1. am-InGaZnO₄, O atom (bonded to 1 In and 2 Ga; 2.38 Å from the defect) at an O vacancy (charge 0; the missing O was bonded to 2 Ga and 1 Zn; nearest metals Ga at 1.1 Å, Zn at 2.1 Å, Ga at 2.8 Å, Ga at 3.0 Å and Ga at 3.2 Å): LAK on r2SCAN geometries (remark: such values missed their lab check; a learned potential made the glass) ¹⁷O quadrupole coupling C_Q (eQV_zz/h) 4.94 MHz
2. α-cristobalite SiO₂(101) with 4.9 × 10¹⁴ F atoms per cm², reaction Si* + F* + Hacnac(g) → Si(acnac)* + HF(g) (acnac = 4-iminopent-2-en-2-olate) at a top Si atom (originally bonded to 3 O and 1 F), 1.63 nm² cell: RPBE//r2SCAN+rVV10 (remark: not checked against measurements) ligand-uptake reaction energy 1.01 eV